DFT results

DFT-PBEsol predicts that neutral Ti on the Ru site (Ti_{Ru}) (next to 2 Nb and 6 Ti) in Ti5NbRu6 [I4/mmm] (relative to the pure elements, supercell of 24 atoms) has a defect formation energy of 1.02 eV.
optB88-vdW predicts that a neutral Nb-on-Ge antisite (site 2 of 2) in ScGe2NbO8 [I-4] (24-atom cell, from the pure elements) (remark: doubtful: it includes the strain energy of another functional's geometry) has a defect formation energy of -2.83 eV.
PET-OMat-S (machine-learned potential) predicts that a neutral S-site vacancy (V_{S}) in TlAlSSe [R3m] (relative to the pure elements, supercell of 28 atoms) has a defect formation energy of 2.08 eV.
r2SCAN+D3(BJ) predicts that neutral interstitial S (S_{i}) in dilithium sulfide (Li2S) [I4/mmm] ((001) biaxial strain ε = -1%, 48-atom cell, S-rich limit) (remark: doubtful: it includes the strain energy of another functional's geometry) has a defect formation energy of 1.53 eV.
PBE+D3 predicts that neutral S on the Se site (S_{Se}) (site 1 of 3) in In2Ga2SSe3 [P3m1] (-0.5% biaxial (0001) strain, 32-atom supercell, elemental reference states) (remark: doubtful: it includes the strain energy of another functional's geometry) has a defect formation energy of -0.27 eV.
DFT-PBE gives a neutral In-site vacancy (V_{In}) in ordered In0.4Ga0.6Sb [C2] (relative to the pure elements, supercell of 30 atoms) a defect formation energy of 2.31 eV.
BLYP gives neutral Ti on the Ta site (Ti_{Ta}) in Ta3TiC4 [Pm-3m] (relative to the pure elements, supercell of 32 atoms) (remark: doubtful: it includes the strain energy of another functional's geometry) a defect formation energy of -0.99 eV.
DFT-PBE predicts that a neutral O-site vacancy (V_{O}) (site 4 of 4) in ZrSi3O8 [P3] (relative to the pure elements, supercell of 36 atoms) (remark: doubtful: it includes the strain energy of another functional's geometry) has a defect formation energy of 5.25 eV.
DFT-PBE predicts that a neutral Cl-site vacancy (V_{Cl}) in Rb2WCl6 [Fm-3m] (relative to the pure elements, supercell of 36 atoms) has a defect formation energy of 3.05 eV.
MS2 gives a neutral Si-site vacancy (V_{Si}) (site 2 of 2) in NbSi2C3 [P3m1] (relative to the pure elements, supercell of 24 atoms) (remark: doubtful: it includes the strain energy of another functional's geometry) a defect formation energy of 4.94 eV.
DFT (LDA) gives neutral Hf on the Ge site (Hf_{Ge}) (site 2 of 2) in HfZrGe2O8 [C2] (relative to the pure elements, supercell of 24 atoms) (remark: doubtful: it includes the strain energy of another functional's geometry) a defect formation energy of -5.14 eV.
SevenNet-l3i5 (machine-learned potential) predicts that neutral Al on the Ga site (Al_{Ga}) (site 2 of 2) in Ga2AlAs3 [P3m1] (relative to the pure elements, supercell of 24 atoms) has a defect formation energy of -0.32 eV.
PET-MAD-S 1.6 (machine-learned potential) predicts that neutral Ti on the Ru site (Ti_{Ru}) in TiNbRu2 [Fm-3m] (relative to the pure elements, supercell of 32 atoms) has a defect formation energy of 0.44 eV.
DFT-PBE gives a neutral Mg-site vacancy (V_{Mg}) in SrMg2N2 [P-3m1] (relative to the pure elements, supercell of 30 atoms) a defect formation energy of 3.80 eV.
DFT (LDA) gives a neutral Mg-site vacancy (V_{Mg}) in SrMgSe2 [R-3m] (28-atom supercell under -1.5% (0001) biaxial strain ({111} of the parent cubic lattice), pure-element chemical potentials) (remark: doubtful: it includes the strain energy of another functional's geometry) a defect formation energy of 5.06 eV.
BLYP+D3(BJ) predicts that a neutral H interstitial in In2GeSiO7 [Cm] (33-atom cell, from the pure elements) (remark: doubtful: it includes the strain energy of another functional's geometry) has a defect formation energy of 0.74 eV.
DFT-PBE gives a neutral La vacancy in LaPtSb [F-43m] (24-atom cell, from the pure elements) (remark: doubtful: it includes the strain energy of another functional's geometry) a defect formation energy of 4.75 eV.
DFT-r2SCAN predicts that a neutral O-site vacancy (V_{O}) (2-fold site) in tetragonal barium metatitanate (relative to the pure elements, supercell of 40 atoms) (remark: doubtful: it includes the strain energy of another functional's geometry) has a defect formation energy of 5.69 eV.
DFT-PBEsol predicts that neutral Pt on the Ni site (Pt_{Ni}) in NiPtF6 [R-3] (relative to the pure elements, supercell of 32 atoms) has a defect formation energy of 3.55 eV.
revTPSS predicts that neutral Sn on the Mg site (Sn_{Mg}) in Mg4SnSiO8 [F-43m] (relative to the pure elements, supercell of 28 atoms) (remark: doubtful: it includes the strain energy of another functional's geometry) has a defect formation energy of 5.48 eV.
PET-OMat-S (machine-learned potential) gives neutral P on the As site (P_{As}) (site 2 of 2) in ordered AlP0.25As0.75 [Amm2] (relative to the pure elements, supercell of 64 atoms) a defect formation energy of -0.30 eV.
DFT-PBE predicts that a neutral Mg-site vacancy (V_{Mg}) (next to 8 Li, 2 Mg and 4 Si) in Li2MgSi [P-43m] (relative to the pure elements, supercell of 32 atoms) (remark: doubtful: it includes the strain energy of another functional's geometry) has a defect formation energy of 0.38 eV.
PET-OMat-S (machine-learned potential) predicts that a neutral P-on-In antisite (next to 1 P and 3 Sb) in In2PSb [P3m1] (36-atom cell, from the pure elements) has a defect formation energy of 1.15 eV.
DFT-PBEsol gives a neutral Ca vacancy in CaSO4 [Pmn21] (24-atom cell, from the pure elements) a defect formation energy of 10.88 eV.
DFT-PBEsol predicts that a neutral Zn-site vacancy (V_{Zn}) (next to 4 Cd, 4 Pt and 4 Zn) in LiPt3CdZn3 [P-4m2] (relative to the pure elements, supercell of 32 atoms) has a defect formation energy of 0.70 eV.
PET-OMat-S (machine-learned potential) gives a neutral Ta-site vacancy (V_{Ta}) (next to 12 Co, 3 Nb and 1 Ti) in TiTa2NbCo8 [P3m1] (relative to the pure elements, supercell of 36 atoms) a defect formation energy of 2.38 eV.
r2SCAN+D3(BJ)-ATM gives neutral Sn on the Ge site (Sn_{Ge}) in Sn2GeSiO8 [P2] (relative to the pure elements, supercell of 48 atoms) a defect formation energy of 0.53 eV.
MACE-MPA-0 (machine-learned potential) gives a neutral B interstitial in Ba2Pd7Hg3O14 [C2/m] (26-atom cell, from the pure elements) a defect formation energy of -2.08 eV.
PBE+D3(BJ) gives a neutral S-site vacancy (V_{S}) (next to 3 Hf) in HfNbS4 [P-3m1] (relative to the pure elements, supercell of 24 atoms) a defect formation energy of 3.98 eV.
DFT-PBE gives a neutral O vacancy (site 1 of 2) in Ga3AlO6 [R3] (40-atom cell, from the pure elements) a defect formation energy of 4.62 eV.
DFT (LDA) gives a neutral Ge-site vacancy (V_{Ge}) (site 3 of 3) in Nb2Mo2Ge3Si5 [Amm2] (relative to the pure elements, supercell of 36 atoms) (remark: doubtful: it includes the strain energy of another functional's geometry) a defect formation energy of 3.14 eV.
DFT-PBEsol gives neutral In on the As site (In_{As}) in zinc blende indium monoarsenide [F-43m] (As-rich environment, 32 atoms per supercell) (remark: doubtful: it includes the strain energy of another functional's geometry) a defect formation energy of 2.48 eV.